Computed values

Within r2SCAN meta-GGA, RuPt (P4/mmm) (+1.12% shear strain between [001] and [100]) (remark: without LO-TO splitting) is found to have a top optical phonon of 206 cm-1. Within optB86b-vdW, HfMnCoPt (Pmmm, no. 47) (+1% (001) biaxial strain, out-of-plane dimension fixed) is found to have a density of states within about 0.2 eV of the Fermi level of 0.640 states/eV per atom, a mean Fermi velocity of 3.544 10⁵ m/s, a spin polarisation near the Fermi level of -67.40 % and a largest spin moment on one atom of 3.086 μB. ScPo (P63/mmc, no. 194) was studied in DFT (PBEsol) (remark: doubtful), where its mean Fermi velocity equals 2.899 10⁵ m/s. Al8N4AsP3 (Cm, no. 8) (+0.75% strain applied along the [010] axis) was studied in r2SCAN meta-GGA, where its energy relative to the unstrained cell equals 0.512 meV/atom and its uniaxial stress, positive in tension equals 1.521 GPa.